DFT results

orthorhombic CoCd₂ in Fddd
functional: DFT (r2SCAN)
density of states within about 0.4 eV of the Fermi level: 0.490 states/eV per atom
spin polarisation near the Fermi level: -35.14 %
largest spin moment on one atom: 1.543 μB